DFT (r2SCAN) run on Cd5Te6Zn (space group P3m1) (remark: without LO-TO splitting) finished: maximum zone-center phonon frequency (no LO-TO splitting) = 182 1/cm
DFT (r2SCAN) run on AsCd4P2Rb (space group R-3m), +1.5% biaxial strain in the (0001) plane, other dimensions held finished: nearest-neighbor distance averaged over all atoms = 2.743 Å, minimum first-shell coordination distance d_min of P = 2.579 Å, d_max from P to its first coordination shell = 2.619 Å